Simulation summary

Pt2Se3Te [P2/m], sheet, 1 layer by r2SCAN+rVV10 => ionisation energy 5.48 eV